Simulation summary

DyF₈NaSr₂ [I-4m2] | r²SCAN | effective mass of electrons 0.55 m0
AgCl₅MnNa₂ [Cmc2₁] | r2SCAN+U | effective mass of electrons 0.46 m0